Crystal & Case & Functional & Result \\
\hline
second intermediate in the aqueous cleavage of the Si-N bond of SiF-NH at a corner of the cage Si4(NH)6, whose other corners bear H (a cluster model of silicon nitride) by water (helped by H3PO4) & 3 further explicit waters, etchant at 1 mol/L, associative path; at this point: adduct & ωB97M-V/SMD//B3LYP-D4 & Si-N WBO (bond to leaving group) 0.75; IAO charge on the central Si atom 1.81 e; intrinsic atomic orbital (IAO) charge of the departing nitrogen -1.20 e; WBI of the newly formed Si–O bond 0.72 \\
fourth transition state in the aqueous cleavage of the Si-N bond of Si(NH2)3-NHSiH3 (a cluster model of silicon nitride) by H2SO4 & 3 further explicit waters, etchant at 1 mol/L, its parts already together, associative path; at this point: Si-O forms & ωB97M-V/SMD//B3LYP-D4 & Si-N WBO (bond to leaving group) 0.82; IAO charge on the central Si atom 1.77 e; intrinsic atomic orbital (IAO) charge of the departing nitrogen -1.18 e; Wiberg index for the partially formed Si-O bond 0.06 \\
fourth intermediate in the aqueous cleavage of the Si-N bond of Si(SiH3)(NH2)2-NHSiH3 (a cluster model of silicon-rich nitride) by HF2⁻ & 3 further explicit waters, etchant at 1 mol/L, associative path; at this point: adduct & ωB97M-V/SMD//B3LYP-D4 & Si-N WBO (bond to leaving group) 0.36; IAO charge on the central Si atom 1.53 e; intrinsic atomic orbital (IAO) charge of the departing nitrogen -0.91 e \\
the fourth transition state in the aqueous cleavage of the Si-N bond of Si(NHSiH3)2(NH2)-NHSiH3 (a cluster model of silicon nitride) by acid hydrolysis with H3O⁺ & 3 further explicit waters, etchant at 1 mol/L, associative path; at this point: Si-N breaks & ωB97M-V/SMD//B3LYP-D4 & Si-N WBO (bond to leaving group) 0.16; IAO charge on the central Si atom 1.79 e; intrinsic atomic orbital (IAO) charge of the departing nitrogen -0.99 e \\
second transition state in the aqueous cleavage of the Si-N bond of Si(OH)2-NH in the ring Si(OH)2NH(SiH2NH)3 (a cluster model of silicon nitride) by water & 3 further explicit waters, in pure water, associative path; at this point: 3 H transfers & ωB97M-V/SMD//B3LYP-D4 & Si-N WBO (bond to leaving group) 0.68; IAO charge on the central Si atom 1.78 e; intrinsic atomic orbital (IAO) charge of the departing nitrogen -1.17 e \\
IM2 along the aqueous-phase pathway for Si–N bond breaking by the OH⁻ anion in the SiF3-NHSi(OH)3 cluster model of silicon nitride & 3 further explicit waters, etchant at 1 mol/L, associative path; at this point: adduct & ωB97M-V/SMD//B3LYP-D4 & Si-N WBO (bond to leaving group) 0.65; IAO charge on the central Si atom 1.91 e; intrinsic atomic orbital (IAO) charge of the departing nitrogen -1.22 e \\
the first intermediate in the aqueous cleavage of the Si-N bond of Si(NHSiH3)(OSiH3)(OH)-NHSiH3 (a cluster model of silicon oxynitride) by acid hydrolysis with H3O⁺ & 3 further explicit waters, etchant at 1 mol/L, associative path; at this point: adduct & ωB97M-V/SMD//B3LYP-D4 & Si-N WBO (bond to leaving group) 0.43; IAO charge on the central Si atom 1.80 e; intrinsic atomic orbital (IAO) charge of the departing nitrogen -0.93 e \\
second intermediate (IM2) in the aqueous-phase, NH3-promoted hydrolysis of the Si-N bond of silicon nitride modeled as the cluster SiF3-NHSiH3 & 3 further explicit waters, etchant at 1 mol/L, associative path; at this point: adduct & ωB97M-V/SMD//B3LYP-D4 & Si-N WBO (bond to leaving group) 0.73; IAO charge on the central Si atom 1.95 e; intrinsic atomic orbital (IAO) charge of the departing nitrogen -1.19 e; WBI of the newly formed Si–O bond 0.69 \\